* O2 on Si-terminated HfSi(210) (b < c < a setting): detailed balance with unit sticking on RPBE//rev-vdW-DF2 (remark: the same calculation in rev-vdW-DF2 missed its lab check on binding energies; some starts fell apart, so it may be short-lived) log10 of the desorption rate constant in s⁻¹ (200 °C) -5.3, log10 of the desorption rate constant in s⁻¹ (300 °C) -1.6, log10 of the desorption rate constant in s⁻¹ (400 °C) 1.0
* reaction Co(CO)3(NO)* → Co(CO)3* + NO* on Co/Si-terminated CoSi(100) precovered with 6.8 Cl per nm², 1.17 nm² surface supercell: RPBE//rev-vdW-DF2 (remark: the surface itself rearranges; the layer rearranges into a higher form than its reference, and a lower one may exist; the clean surface's value is doubtful) energy of the transition state less that on the clean surface, both relative to the gas 3.12 eV
* amorphous TiO2 with 4.1 OH per nm², reaction O-[C6H11]* + HfCl4 → O-HfCl3* + [C6H11]Cl at a full inhibitor layer of 3-hexyne (bound by hexyne + H* → C6H11*; 2.7 per nm²), 1.46 nm² cell: r2SCAN+rVV10 (remark: not checked against measurements; an unconfirmed saddle; one patch of a glass that a learned potential made) transition-state energy (relative to the separated reactants) 0.10 eV, activation barrier (from the adsorbed state) 2.02 eV
* Ir_n (n = 2) on an α-cristobalite SiO2(101) slab carrying 4.9 surface NH2 groups/nm²: r2SCAN+rVV10 (remark: the surface is metastable, as it has a lower form; this method missed its lab check; reactions weren't searched for, so a lower one may exist) energy of a form that breaks surface bonds, relative to the lowest intact form -1.11 eV
* [OsO4(OH)]⁻(aq), trigonal bipyramid, spin singlet: ωB97M-V/SMD//B3LYP-D4 with 12 explicit outer waters mean total intrinsic atomic orbital charge on the outer waters -0.26 e
* a-GaZnO (Ga:Zn = 1:5), H atom (neighbours Zn at 1.72 Å (which has 3 O), Zn at 1.75 Å (3 O), Zn at 2.00 Å (2 O); nearest O at 2.49 and 2.79 Å) at an O vacancy holding one H (charge -1; as H on metal; the missing O was bonded to 4 Zn; nearest metals Zn at 1.4 Å, Zn at 1.6 Å, Zn at 1.8 Å, Zn at 2.2 Å and Zn at 3.6 Å): LAK on r2SCAN geometries (remark: such values missed their lab check, which had only other elements; a learned potential made the glass; metals trap two of the electrons, and in HSE06 such forms are almost never as stable as charge +1) quadrupole coupling C_Q of ²H -0.040 MHz, field-gradient asymmetry η 0.13
* step WOF4* + H* → WOF3* + HF* on the Si-terminated (112) facet of the tetragonal phase of WSi2: RPBE//rev-vdW-DF2 (remark: this method puts whole depositions too far uphill) reaction energy (each species adsorbed separately) 0.15 eV
* hawleyite (cadmium sulphide), germanium dopant on a sulfur site, at the chemical-potential limit giving the lowest formation energy, Δμ(Ge) = 0 eV, Δμ(S) = -1.61 eV (elemental references): r2SCAN with HSE06 band edges (remark: not checked against measurements) formation energy with Fermi level at valence band top (charge +3) -0.06 eV, formation energy with Fermi level at valence band top (charge +2) 0.59 eV, formation energy with Fermi level at valence band top (charge +1) 1.46 eV, formation energy with Fermi level at valence band top (charge 0) 2.43 eV, formation energy with Fermi level at valence band top (charge -1) 4.11 eV, formation energy with Fermi level at valence band top (charge -2) 6.63 eV
* otherwise H-terminated Si(110), reaction BH3(g) → BH2* + H* (dissociative adsorption) at two bonded surface atoms (bare Ge and bare Ge), surface cell area 1.25 nm²: RPBE//r2SCAN+rVV10 (remark: not checked against measurements) adsorption energy before reaction (negative if bound) -0.69 eV, reaction energy (from the separated reactants to the product) -0.87 eV
* hydroxyl-covered (0001) face of alpha-Al2O3 bearing 15.3 bridged OH groups per square nanometre, Si atom (bonded to 3 Cl and Si) of intact adsorbed Si2Cl6, adsorbed at an areal density of 0.73/nm²: r2SCAN ΔSCF on r2SCAN+rVV10 geometries (remark: its lab check passed, but had no case like this; partly dissociated, with a bond stretched by over 18%; a bond of the surface opens) core-level Si 2p3/2 binding energy (from the vacuum level of the adsorbate-free surface, calibrated to one measured line) 106.44 eV
* ZnInGaO4 (indium gallium zinc oxide) (space group R3m, no. 160), titanium dopant on a gallium site, ordered host, defect charge +1, defect density 1E20/cm³, carrier scattering of phonons omitted, direction-averaged: PBEsol (partly with r2SCAN force constants) + T-matrix and Boltzmann transport (remark: the same calculation in r2SCAN missed its lab check on dopants that give free carriers; the real, disordered material conducts heat much less well) lattice thermal conductivity at 300 K (with only the defect's mass change) 23.0 W/(m K)
* Re2Al (space group I4/mmm, no. 139), off-stoichiometric, +0.2 at.% Re: PBEsol + dilute-defect thermodynamics (remark: the same calculation in r2SCAN missed its lab check on diffusion in compounds; a lower path may exist) effective activation energy at 300 °C of diffusion by the divacancy, formation plus migration (in the basal plane) 7.30 eV, effective activation energy at 300 °C of diffusion by the Al interstitial, formation plus migration (in the basal plane) 8.50 eV, effective activation energy at 300 °C of diffusion by the Re interstitial, formation plus migration (in the basal plane) 8.50 eV
* CoSi2(111) without adsorbates, its outer trilayer consisting of one Co plane between two Si planes, Ta atom (bonded to 5 N) of intact adsorbed Ta(NMe2)5, adsorbed at an areal density of 0.91/nm²: r2SCAN+rVV10 (remark: at best metastable, as a reacted form is lower) shortest bond length Ta-N 1.98 Å, longest bond length Ta-N 2.37 Å, height above the adsorbate-free surface's top heavy atom 3.7 Å
* the gas-phase ligand exchange HfCl4 + SiH2Cl2 → HfHCl3 + SiHCl3: ωB97X-D3(BJ) transition-state entropy at 298 K and 1 bar (relative to the separated reactants, singlet path, step 2 of 2) -174.2 J/(mol K), zero-point contribution to the transition-state enthalpy (relative to the separated reactants, singlet path, step 2 of 2) 0.3 kJ/mol
* one nickel atom on an unsupported, defect-free monolayer of 1T-HfSe2, initial adsorption site, periodic layer of 48 atoms per supercell: HSE06+rVV10 on r2SCAN+rVV10 geometries highest filled level relative to the vacuum (on the atom's side) -5.93 eV, lowest empty level relative to the vacuum (on the atom's side) -4.84 eV
* Be + Ru system (two neutral atoms in free space), for the lowest-energy unrestricted determinant found: scalar-relativistic r2SCAN expectation value of S² (1.5 Å apart) 2.22, expectation value of S² (1.6 Å apart) 2.31, expectation value of S² (1.8 Å apart) 2.50
* non-crystalline In2O3, O atom (bonded to 4 In; 2.99 Å from the defect) at interstitial H (charge -1; as H on metal; nearest metals In at 1.9 Å, In at 2.0 Å, In at 2.8 Å, In at 2.8 Å and In at 3.3 Å): DFT (r2SCAN) (remark: not checked against measurements; a learned potential made the glass; usually not the lowest form at this charge; without the cell's charged background, about 0.2 eV higher per unit of positive charge; with the core hole its sign may differ) initial-state O 1s binding-energy shift (relative to its element's mean in the defect-free film) 0.40 eV, initial-state O 1s binding-energy shift (relative to the same atom without the defect) 0.03 eV
* gaseous Ta(OH)2, name: dihydroxotantalum: ωB97X-D3(BJ) (remark: a ground state's spin is unsure) Ta-O distance (center to ligand) 1.874 Å, O-Ta-O angle 180 degrees
* otherwise H-covered 4H-SiC(0001), reaction NH2* → NH* + H* (decomposition of an adsorbed fragment; the group's H moves to a surface Si atom that is two bonds from its site) at two neighbouring top atoms (Si-NH2 and bare Si), 0.98 nm² cell: r2SCAN+rVV10 length of the new H-Si bond in the product 1.49 Å
* La vacancy on the Si-terminated (112) surface of ThSi2-type LaSi2, unreconstructed, termination with the lowest surface energy: DFT (PBEsol) (remark: the same calculation in r2SCAN missed its lab check on pure metals' adatoms; a lower path may exist; this ideal face wouldn't be stable in equilibrium) migration barrier (across [-110]) 1.96 eV, activation energy of diffusion, formation plus migration (across [-110], stoichiometric crystal at 300 °C) 2.45 eV
* CCCHCC* dissociation into CHCC* + C2* on ScSi(010) with a mixed Sc/Si termination (c < a < b): rev-vdW-DF2 (remark: this method missed its lab check) activation barrier from the adsorbed reactant 1.14 eV
* amorphous In-Ga-Zn-O (In:Ga:Zn = 1:2:1), O atom (bonded to 2 Ga and 1 Zn; 2.52 Å from the defect) at interstitial H (charge -1; as H on metal; nearest metals Ga at 1.7 Å, Zn at 1.7 Å, Ga at 2.5 Å, Zn at 2.7 Å and Ga at 3.0 Å): DFT (r2SCAN) (remark: not checked against measurements; a learned potential made the glass; usually not the lowest form at this charge; includes a lasting rearrangement of the glass; without the cell's charged background, about 0.2 eV higher per unit of positive charge; with the core hole its sign may differ) initial-state O 1s binding-energy shift (relative to its element's mean in the defect-free film) 0.18 eV, initial-state O 1s binding-energy shift (relative to the same atom without the defect) 0.11 eV
* the gas-phase reaction Al(C2H5)2I → Al(C2H5) + CH3CH2I: RPBE//PBE0-D3(BJ) (remark: not checked against measurements) reaction enthalpy at 298 K 266.8 kJ/mol
* amorphous SiO2 on an amorphous InGaZnO4 substrate, mean line of the regular In atoms inside the amorphous InGaZnO4 in a stack: HSE06 ΔSCF (remark: one small model of the interface) difference of the In 3d binding energy from that of gaseous InCl3 (the solid's counted from the valence band maximum of amorphous InGaZnO4, and the gas's from the vacuum level) -11.27 eV
* La2Ni2I (space group P-6m2, no. 187), r2SCAN-relaxed structure: r2SCAN + Boltzmann transport with a constant mean free path (remark: not checked against measurements; without dispersion, so weakly bound layers or chains may lie too far apart) transverse orbital magnetoresistance Δρ/ρ (averaged over three axes, with field times mean free path at 100 T nm) 2.3 %, transverse orbital magnetoresistance Δρ/ρ (averaged over three axes, with field times mean free path at 1000 T nm) 55 %, longitudinal orbital magnetoresistance Δρ/ρ (averaged over three axes, with field times mean free path at 100 T nm) 0.56 %, longitudinal orbital magnetoresistance Δρ/ρ (averaged over three axes, with field times mean free path at 1000 T nm) 11 %
* Cu(111) with 1.1 F per nm² on its terrace, etch step *CuF + *F → CuF2(g) (the Cu is an adatom, and takes F from the terrace), 0.88 nm² cell: RPBE//r2SCAN+rVV10 (remark: not checked against measurements; the open-shell product is less sure) reaction energy (to the separated products) 1.44 eV, desorption energy of the gaseous product 1.88 eV
* aqueous [VO2(H2PO4)(OH)]⁻, tetrahedral, singlet, ligand bound by 1 phosphoryl O, protonated at phosphoryl O ×2; ligand, in any protonation state: phosphate: ωB97M-V/SMD//B3LYP-D4 with no outer waters Wiberg bond order from V to the ligand's phosphoryl O 0.55, lowest Wiberg bond order from V to oxo 1.69, highest Wiberg bond order from V to oxo 1.76, Wiberg bond order from V to hydroxide 0.84
* LaNiC2 (lanthanum nickel carbide) (space group Amm2, no. 38), c > b > a: RPBE + Boltzmann transport with electron-phonon scattering (remark: the same calculation in r2SCAN missed its lab check on Hall coefficients for a constant mean free path; so anisotropic that a polycrystal's value can lie far from the mean) ordinary weak-field Hall coefficient at 295 K (negative if electron-like) (field along a) 11.5 ×10⁻¹⁰ m³/C, ordinary weak-field Hall coefficient at 295 K (negative if electron-like) (field along b) -0.522 ×10⁻¹⁰ m³/C, ordinary weak-field Hall coefficient at 295 K (negative if electron-like) (field along c) -0.063 ×10⁻¹⁰ m³/C, ordinary weak-field Hall coefficient at 295 K (negative if electron-like) (averaged over directions) 3.63 ×10⁻¹⁰ m³/C, phonon-limited Hall mobility at 295 K (from the means over directions) 3.8 cm²/(V s)
* Ca + Ge system (two neutral atoms in free space), collision: head-on, energy: CM frame, electronic state: lowest found: scalar-relativistic CCSD(T) (remark: not checked against measurements) distance of closest approach (at 1 eV) 2.155 Å, distance of closest approach (at 3 eV) 1.966 Å, distance of closest approach (at 10 eV) 1.607 Å, distance of closest approach (at 30 eV) 1.314 Å, distance of closest approach (at 100 eV) 1.018 Å, distance of closest approach (at 300 eV) 0.752 Å
* the gas-phase dissociative electron attachment e⁻ + B2(OH)4 → HOBB(OH)2 + OH⁻, parent molecule: tetrahydroxydiboron: r2SCAN-D4//ωB97X-D3(BJ) (remark: not checked against measurements) thermochemical threshold energy at 0 K 4.45 eV
* amorphous In-Ga-Zn-O (In:Ga:Zn = 5:1:3), O atom (bonded to 4 In; 3.36 Å from the defect) at interstitial H (charge +1; as a hydroxyl; nearest metals Zn at 2.3 Å, In at 2.6 Å, In at 2.7 Å, In at 2.7 Å and Zn at 3.0 Å): LAK on r2SCAN geometries (remark: such values missed their lab check; a learned potential made the glass) quadrupole coupling C_Q of ¹⁷O -1.51 MHz
* one N atom on free-standing pristine monolayer h-BN: HSE06-D3(BJ) on r2SCAN+rVV10 geometries (remark: barely checked against measurements) binding energy (at its deepest site, against the free atom, positive if bound) 0.20 eV, energy relative to ½ N2 (at its deepest site) 4.67 eV